Calculated properties

EV93 run on RaAuTeF [P4/nmm] finished: directionally averaged hole effective mass (harmonic mean) = 0.454 mₑ